First-principles data

Ag2Cu2PF in P4mm, at 10 GPa; AM05; density of states within about 0.2 eV of the Fermi level: 0.224 states/eV per atom
IrPt3Ge4 in Pm; PBE; density of states within about 0.2 eV of the Fermi level: 0.320 states/eV per atom
ordered In0.5Ga0.5As in Pmmn; PBE; calculated band gap: 0.00 eV [measured: In0.5Ga0.5As (alloy, F-43m): band gap 0.72 eV (polycrystal, 300 K, direct, n = 5e16 to 2.5e18 cm-3, photoconductivity)]
Sc2In2GaN5 in R3m, +1% biaxial strain in the (0001) plane; MACE-MPA-0 (machine-learned potential); energy relative to the unstrained cell: 2.878 meV/atom; mean in-plane stress, positive in tension: 3.842 GPa